* Mn2SiSe4 [Cmmm]: HSE06 shear modulus (VRH average) 33.99 GPa, VRH Young's modulus 84.49 GPa, maximum spin magnetic moment on a single atom 4.522 μ_B, ν_H 0.243, polycrystalline longitudinal elastic wave velocity v_l 4.513 km/s, S-wave velocity of the polycrystalline material 2.630 km/s
* BaCaW2O8 [I-4]: LDA alloy formation enthalpy from the I41/a parent compounds BaWO4 and CaWO4 38.20 meV per atom
* KMg4Sb3 [P4/mmm]: r2SCAN formation energy from the elements -0.60 eV atom⁻¹
* GdAgO2 [R-3m]: PBEsol+U theoretical band-gap energy 2.49 eV
* SiO2 [C2], -2.4% (010) biaxial strain: non-SCC DFTB (tight binding) E_strained − E_unstrained 4.742 meV per atom, mean biaxial stress (tension positive) -2.178 GPa
* LaY2In3 [P4/mmm]: HSE06 (remark: without LO-TO splitting) maximum zone-center phonon frequency (no LO-TO splitting) 146 cm^-1
* FeNiPd7 [Fmm2]: MACE-MPA-0 (machine-learned potential) B_0 165 GPa
* MgCd2ZnSO3 [Pm]: LDA theoretical band-gap energy 0.33 eV
* Ti2WPd3Ge3 [Amm2]: PET-OMAD-S (machine-learned potential) min. optical phonon freq. at Γ (imag. as negative) 92.82 cm^-1
* Y3Ru2Ni [P4/mmm], +1% (110) biaxial strain: LAK DOS within ~0.2 eV of E_F 0.430 states/eV per atom
* LaNi2P2 [I4/mmm], at 2.5 GPa: PBEsol c-axis resistivity–mean free path product 12.49 10⁻¹⁶ Ω m²
* Ag6N2O6SeS [R3]: PBEsol (remark: doubtful) static dielectric constant ε_0 8.9